Formula  Symmetry  Case  Method  Remark  Result
monoclinic CoMnV<sub>2</sub>O<sub>7</sub>  C2, no. 5  -  DFT-PBEsol  -  shortest O nearest-neighbour distance 1.679 Å; longest center-to-vertex distance in the O coordination polyhedron 2.241 Å
monoclinic SnGeSi<sub>2</sub>O<sub>8</sub>  C2, no. 5  -  DFT-PBE  -  shortest O nearest-neighbour distance 1.635 Å; longest center-to-vertex distance in the O coordination polyhedron 1.757 Å
beta-Ga2O3  C2/m  -  DFT-PBEsol  -  shortest O nearest-neighbour distance 1.840 Å; longest center-to-vertex distance in the O coordination polyhedron 2.077 Å
monoclinic Bi<sub>2</sub>TaSbO<sub>8</sub>  Cm, no. 8  -  DFT-PBEsol  -  shortest O nearest-neighbour distance 1.889 Å; longest center-to-vertex distance in the O coordination polyhedron 2.402 Å
monoclinic SnWO<sub>5</sub>  Pm, no. 6  at 10 GPa  DFT-PBE  doubtful  shortest O nearest-neighbour distance 1.791 Å